Simulation summary

Within r2SCAN, an O atom (bonded to 4 In; 3.95 Å from the defect) at an O vacancy holding two H (charge +2; as one H on metal and a hydroxyl; the missing O was bonded to 4 In; nearest metals In at 2.1 Å, In at 2.1 Å, In at 2.4 Å, In at 2.6 Å and In at 3.5 Å) in amorphous In$_{2}$O$_{3}$ (remark: such values missed their lab check; a learned potential made the glass) is found to have a ¹⁷O quadrupole coupling constant (C_Q) of 2.63 MHz and an electric-field-gradient (EFG) asymmetry η of 0.48.
Within rev-vdW-DF2, the reaction SiH2I2* → SiH2I* + I* on Co/Si-terminated CoSi(100) precovered with 2.6 acac per nm² (1.56 nm² cell, acac: acetylacetonate) (remark: this method missed its lab check on clean surfaces' barriers) is found to have a TS energy vs. gas-phase reactant of -0.85 eV.
gaseous Mg(OH)(Me-amd) (name: (N,N'-dimethylacetamidinato)(hydroxo)magnesium) was studied in ωB97M-V without VV10//ωB97X-D3(BJ), where its net dipole moment equals 3.32 D.
Si$_{2}$H$_{6}$* → 2 SiH$_{3}$* over Ni–Si-terminated NiSi(111) bearing 1.7 CH$_{2}$CHCH$_{2}$ per nm² (1.16 nm² of surface per periodic cell) was studied in harmonic transition-state theory on RPBE//rev-vdW-DF2 (remark: an adsorbed state may be short-lived; it may split as it lands; the saddle has no imaginary mode on a rigid slab; the surface itself rearranges; an earlier saddle may be higher; the reactant is unbound in this method, so this means little), where its log₁₀ of the forward rate constant k$_{f}$ (s⁻¹) at 200 °C equals 6.2, its log₁₀ of the forward rate constant k$_{f}$ (s⁻¹) at 300 °C equals 6.9 and its log₁₀ of the forward rate constant k$_{f}$ (s⁻¹) at 400 °C equals 7.5.